Task: estimate the DFT (PBEsol) result for a neutral native As interstitial (As_i) in indium gallium aluminum arsenide (In2GaAl2As5) (Cm, no. 8) (supercell of 30 atoms).
Answer: largest shift of a host atom 1.309 Å

Q: What does DFT (PBE) give for a neutral Te vacancy in TeO2 (P43212) (24-atom cell)?
A: The largest shift of a host atom is 1.128 Å.

Task: estimate the DFT (PBE) result for a neutral F interstitial in GeSi3O8 (Cmmm) (24-atom cell).
Answer: largest shift of a host atom 0.780 Å

Task: estimate the DFT (PBEsol) result for a neutral O vacancy (VO) (site 1 of 2) in ScGe2NbO8 (I-4, no. 82) (supercell of 24 atoms).
Answer: largest shift of a host atom 0.289 Å

Q: What does DFT (PBEsol) give for a neutral native O interstitial (O_i) in theta-Al2O3 (supercell of 30 atoms)?
A: The largest shift of a host atom is 0.329 Å.

Q: What does rev-vdW-DF2 give for a neutral native Pt interstitial (Pt_i) in WPtS3Te (P3m1, no. 156) (supercell of 24 atoms)?
A: The largest shift of a host atom is 0.970 Å.

Q: What does r2SCAN+rVV10 give for neutral interstitial H (H_i) in ordered MoS0.25Se1.75 (P3m1, no. 156) (supercell of 36 atoms)?
A: The largest shift of a host atom is 0.051 Å.

Q: What does DFT (PBEsol) give for a neutral native Cd interstitial (Cd_i) in Pd-Cd compound PdCd3 (Pm-3m, no. 221) (supercell of 32 atoms)?
A: The largest shift of a host atom is 0.542 Å.